{"formula": "As1 Bi3 Nb2 Ta2", "sg": "Pmm2, No. 25", "xc": "PBEsol", "volume [Å³ per atom]": 21.1}
{"formula": "As2 Ba1 O8 Zr1", "sg": "P-3m1, No. 164", "xc": "r2SCAN", "volume [Å³ per atom]": 16.4}
{"formula": "Co4 Cu2 Ni3 Pt3", "sg": "I4/mmm, No. 139", "xc": "HSE06", "volume [Å³ per atom]": 13.0}
{"formula": "La3 Mg1 O1", "sg": "Pm-3m, No. 221", "xc": "HSE12s", "volume [Å³ per atom]": 27.0}
{"formula": "Ge2 Mo1 Nb1", "sg": "P3m1, No. 156", "xc": "r2SCAN", "volume [Å³ per atom]": 16.5}
{"formula": "Ir1 La1 Zn1", "sg": "P-6m2, No. 187", "case": "+1.6% axial strain in the [1-100] direction", "xc": "LDA", "volume [Å³ per atom]": 20.8}
{"formula": "Au1 In1 Pd1", "sg": "Imma, No. 74", "xc": "BLYP", "volume [Å³ per atom]": 23.1}
{"formula": "Mg1 Te2 Zn1", "sg": "R3m, No. 160", "xc": "r2SCAN", "volume [Å³ per atom]": 31.1}
{"formula": "K3 Lu3 S2 Se4", "sg": "C2/m, No. 12", "xc": "PET-MAD-S 1.6 (machine-learned potential)", "volume [Å³ per atom]": 27.1}
{"formula": "B2 Mo2 Pt1", "sg": "Immm, No. 71", "xc": "PBEsol", "volume [Å³ per atom]": 11.3}
{"formula": "Ag1 Au1", "sg": "Pmma, No. 51", "xc": "BEEF-vdW", "volume [Å³ per atom]": 18.6}
{"formula": "Hf3 In1 Mn2", "sg": "Cmmm, No. 65", "xc": "optPBE-vdW", "volume [Å³ per atom]": 17.8}
{"formula": "Pb2SiC", "sg": "P3m1", "xc": "r2SCAN", "volume [Å³ per atom]": 21.3}
{"formula": "Hf2 S5 Se1 Ti1", "sg": "Cm, No. 8", "xc": "r2SCAN+D3(BJ)", "volume [Å³ per atom]": 21.9}
{"formula": "Cs2 S1 Se3 Sr1 Zn2", "sg": "Cm, No. 8", "xc": "r2SCAN+rVV10", "volume [Å³ per atom]": 29.8}
{"formula": "F1 O3 Se1 Y1", "sg": "P2_1/m, No. 11", "xc": "r2SCAN+D3(BJ)-ATM", "volume [Å³ per atom]": 16.6}